1. Pt₃AgCu₈ (C2/m): DFT-HSE06 (remark: doubtful: it includes the strain energy of another functional's geometry) E_form -0.14 eV/atom
2. SrPtO₃ (R-3): BLYP (remark: doubtful: it includes the strain energy of another functional's geometry) E_form -1.55 eV/atom
3. V₂WRh (P4/mmm): DFT-PBEsol E_form -0.20 eV/atom
4. CoCuInBi (Pmc2₁): DFT-PBEsol E_form 0.18 eV/atom
5. Ti₄Ag₃AuZn₈ (I4/mmm): DFT-r2SCAN (remark: doubtful: it includes the strain energy of another functional's geometry) E_form -0.08 eV/atom
6. MgHgZn₂TeSe₃ (Cm): DFT-PBEsol E_form -0.60 eV/atom
7. GeO₂ (germanium dioxide) (C2/m): DFT-r2SCAN E_form -1.82 eV/atom; vs observed: GeO2 (phase not stated): formation enthalpy = -128.6 kcal/mol, or -1.859 eV/atom (298 K)
8. Zr₂MoB₆ (P6/mmm): DFT-r2SCAN E_form -0.79 eV/atom